Simulation summary

compound  space group  system  method  remark  result
initially bare Ag(111), after adsorbing 6.9 H per nm²  -  0.86 nm² cell  r2SCAN+rVV10  from a provisional projection  ⟨ICOHP⟩ of the H–Ag bonds of an fcc-site H adatom bonded to 3 Ag -1.23 eV; average H-Ag bond order (ICOBI) for added H at an fcc hollow site bonded to 3 Ag 0.18
reactant complex (RC) for the ligand-exchange reaction TaH₃(CH₃O)₂ + AlH₃ → TaH₄(CH₃O) + AlH₂(CH₃O) in the gas phase  -  singlet spin state  ωB97X-D3(BJ)  -  distance between the Ta and O atoms whose bond is broken in the reaction 1.86 Å; Ta–O Mayer BO (bond cleaved in the reaction) 1.19; distance between the Al and H atoms whose bond is broken in the reaction 1.69 Å; Al–H Mayer BO (bond cleaved in the reaction) 0.48; Ta–H separation for the bond created by the reaction 1.94 Å; Ta-H Mayer bond order (bond formed by the reaction) 0.45
cubic SrTiO3  Pm-3m  Co on Ti's site  DD-RSH-CAM  less sure for a partly filled d or f shell; this method missed its lab check  (1-/3+) thermodynamic transition level above the valence band edge 1.01 eV; (1-/3+) thermodynamic transition level below the conduction band edge 3.26 eV
amorphous In-Ga-Zn oxide (In:Ga:Zn = 2:1:1)  -  O atom (bonded to 3 In and 1 Zn; 3.81 Å from the defect) at interstitial H (charge -1; as a hydroxyl; nearest metals Ga at 2.2 Å, Zn at 2.3 Å, In at 2.4 Å, In at 3.0 Å and In at 3.0 Å)  DFT-r2SCAN  such values missed their lab check; a learned potential made the glass; it may ionize in a larger cell; metals trap two of the electrons, and in HSE06 such forms are almost never as stable as charge +1  NQCC C_Q for ¹⁷O -3.44 MHz; EFG asymmetry parameter η 0.14
non-crystalline In–Ga–Zn oxide with [In]:[Ga]:[Zn] = 1:2:1  -  O atom (bonded to 1 In and 2 Ga; 3.58 Å from the defect) at interstitial H (charge -1; as H on metal; nearest metals Ga at 1.6 Å, Ga at 2.7 Å, Zn at 2.7 Å, Zn at 3.0 Å and Zn at 3.3 Å)  DFT-r2SCAN  such values missed their lab check; a learned potential made the glass; usually not the lowest form at this charge  NQCC C_Q for ¹⁷O 5.05 MHz; EFG asymmetry parameter η 0.58
aluminum nitride  -  C_N, charge state +5, off-site C (interstitial–vacancy-like), free-carrier scattering neglected, defect concentration 1×10²⁰ cm⁻³  HSE06 (partly with r2SCAN force constants) + T-matrix and Boltzmann transport  the same calculation in r2SCAN missed its lab check on dopants that give free carriers; the defect's scattering is probably a little low; the force constants are rough  κ_lat perpendicular to c at room temperature 96.1 W/mK; κ_L ∥ c at room temperature 95.9 W/mK
bare bixbyite In2O3(111)  -  O atom (bonded to C, and to In of the surface; accepting an H bond from O) of intact adsorbed hexafluoroacetylacetone (enol), coverage 0.56 per nm²  r2SCAN on r2SCAN+rVV10 geometries  -  initial-state Bader charge of O (no core hole) -1.24 e; final-state partial charge on O from Bader analysis, including the charge of the core hole -0.73 e; change in adsorbate Bader electron population from the ground state to the core-hole state (overestimates electron transfer) 0.24
CH₃Br(ads) on HfSi(210) (Si-term., b < c < a)  -  -  RPBE//rev-vdW-DF2  the same calculation in rev-vdW-DF2 missed its lab check  E_ad (negative = bound) -0.31 eV; energy of formation from CH₄(g), HBr(g) and H₂(g) 0.52 eV